Calculations on the first transition state in the aqueous oxidation of the In-P bond of In(OH)2(H2O)-PH2 (a cluster model of InP) by H2O2 (no further explicit waters, etchant at 1 mol/L, multistep oxidation; at this point: 2 H transfers) with B3LYP-D4/C-PCM yield an In–P distance to the leaving group of 2.532 Å and a magnitude of the imaginary vibrational frequency of 578 cm-1.